Simulation summary

## half-Heusler LuPtSb (space group F-43m)
HSE06 hybrid DFT results
computed direct band gap: 0.53 eV
computed band gap with SOC: 0.32 eV

## CuZn₂GaSe₄ (space group I4̄)
HSE06 hybrid DFT results
computed direct band gap: 1.68 eV

## ordered Cs₀.₅Na₀.₅GaTe₂ (space group C222)
HSEsol results
computed direct band gap: 1.18 eV
mass density: 5.11 g/cm³

## BeMnF₄ (space group I4̄)
DFT (PBE) results
computed direct band gap: 3.51 eV

## K₁₃Fe₄O₁₇ (space group P1̄)
r2SCAN meta-GGA results
computed direct band gap: 0.19 eV

## ThMnCN (space group Pnma)
HSE06 hybrid DFT results
computed direct band gap: 0.40 eV

## BaHgS₂ (space group Pmc2₁)
HSE06 hybrid DFT results
computed direct band gap: 2.05 eV

## FeBe₂H₆ (space group P3̄1m), spin-unpolarized
r2SCAN meta-GGA results
computed direct band gap: 1.08 eV

## Li₂FeO₄ (space group I4̄2d)
DFT (PBE) results
computed direct band gap: 1.00 eV

## Cu₂SnBr₆ (space group C2)
HSE06 hybrid DFT results
computed direct band gap: 1.13 eV

## Sr₃InAs₃ (space group Pnma)
r2SCAN+rVV10 results
computed direct band gap: 0.88 eV

## NbVO3(OH) (space group Cc)
r2SCAN+U results
computed direct band gap: 0.81 eV

## Li₂AlRhS₄ (space group P2/c)
HSE06 hybrid DFT results
computed direct band gap: 2.85 eV

## CdIBr (space group P3m1)
HSE06 hybrid DFT results
computed direct band gap: 3.23 eV

## YAg₃Cl₆ (space group R3̄)
HSE06 hybrid DFT results
computed direct band gap: 4.58 eV

## Li₂BeCl₄ (space group I4̄2m)
DFT (PBE) results
computed direct band gap: 6.25 eV

## Li₂Mn(SO₄)F₂ (space group P1̄)
r2SCAN meta-GGA results
computed direct band gap: 3.91 eV

## Ra₂ScNbO₆ (space group R3̄m)
HSE06 hybrid DFT results
computed direct band gap: 4.09 eV

## ScMoO4(IO3) (space group P-1)
HSE06 hybrid DFT results
computed direct band gap: 4.95 eV

## Mg2GeO4 (space group Fd-3m)
HSE06 hybrid DFT results
computed direct band gap: 5.19 eV
measured: Mg2GeO4 (spinel, Fd-3m): optical gap = 5.1 eV (film, spectroscopic ellipsometry)

## TlI (space group I4₁md)
HSE06 hybrid DFT results
computed direct band gap: 3.24 eV
measured: TlI (Cmcm): band gap = 2.8 eV

## ZnFeCrO₄ (space group Imma)
r2SCANh results
computed direct band gap: 2.06 eV
mass density: 5.40 g/cm³

## MgAl₂Se₄ (space group R3̄m)
HSE06 hybrid DFT results
computed direct band gap: 2.08 eV
mass density: 3.67 g/cm³
ΔE vs. competing phases: 28 meV atom⁻¹

## Ag₃VO₄ (space group I4̄2m)
HSE06 hybrid DFT results
computed direct band gap: 2.35 eV